First-principles data

SiOCH, modeled as methylated amorphous SiO2 with 2.8 Si-CH3 and 1.4 OH per nm², CF3C2H4SH adsorbed, A = 1.45 nm² per cell by r2SCAN+rVV10 (remark: not checked against measurements; one patch of a glass that a learned potential made; the slab may have a lower form) -> molecular ΔE_ads (negative for binding) -0.74 eV
TiN(111), with a full layer of O in the places of the next N, and H on one O in three, (dimethylamino)trimethylsilane adsorbed, 0.93 nm² cell by rev-vdW-DF2//r2SCAN+rVV10 (remark: not checked against measurements) -> molecular ΔE_ads (negative for binding) -1.12 eV
OH-terminated amorphous HfO2 (6.7 groups/nm²) after MoF6 chemisorption to give MoF5* and F* (optimized product with one O lost from the surface to Mo), H2 adsorbed, A = 1.19 nm² per cell by rev-vdW-DF2//r2SCAN+rVV10 (remark: not checked against measurements; one patch of a glass that a learned potential made; the precursor's own reaction is doubtful) -> molecular ΔE_ads (negative for binding) -0.06 eV
a-Al2O3 with a surface OH coverage of 7.2 per nm², AsH3 adsorbed, A = 1.11 nm² per cell by ωB97M-V//r2SCAN+rVV10 (remark: not checked against measurements; one patch of a glass that a learned potential made; the slab has a lower form) -> molecular ΔE_ads (negative for binding) -0.41 eV
W (110), bare, MoCl5 adsorbed on a full inhibitor layer of HCOOH (bound by HCOOH → CHO2* + ½ H2; 7.4 per nm²), less one molecule per cell,, A = 1.48 nm² per cell by optB88-vdW//r2SCAN+rVV10 (remark: not checked against measurements) -> molecular ΔE_ads (negative for binding) -1.98 eV
amorphous Si3N4, surface groups: 4.3 NH2/nm² + 4.3 NH/nm², bis(acetylacetonato)dioxomolybdenum adsorbed, A = 2.33 nm² per cell by optB88-vdW//r2SCAN+rVV10 (remark: not checked against measurements; one patch of a glass that a learned potential made; the slab has a lower form) -> molecular ΔE_ads (negative for binding) -1.36 eV
Ru (0001), bare, triisobutylaluminium adsorbed, A = 1.57 nm² per cell by r2SCAN+rVV10 -> molecular ΔE_ads (negative for binding) -3.22 eV
Mo (110), bare, H2 adsorbed on a full inhibitor layer of ethanol (bound by EtOH → C2H5O* + ½ H2; 5.9 per nm²), A = 1.54 nm² per cell by optB88-vdW//r2SCAN+rVV10 (remark: r2SCAN+rVV10 missed its lab check on layers' densities and losses; the reference surface relaxed to a lower form) -> molecular ΔE_ads (negative for binding) -0.07 eV
Cu (111), bare, (cyclopentadienyl)tris(dimethylamido)hafnium adsorbed on a full inhibitor layer of 1-hexyne (bound by BuCCH → C6H9* + ½ H2; 6.1 per nm²), A = 1.48 nm² per cell by rev-vdW-DF2//r2SCAN+rVV10 (remark: not checked against measurements) -> molecular ΔE_ads (negative for binding) -0.42 eV
clean (001) surface of C54-type TiSi2, tricarbonyl(trimethylenemethane)ruthenium adsorbed on a full inhibitor layer of acetic acid (bound by AcOH → C2H3O2* + H*; 3.2 per nm²), A = 1.57 nm² per cell by r2SCAN+rVV10 (remark: not checked against measurements; the slab has a lower form) -> molecular ΔE_ads (negative for binding) -0.75 eV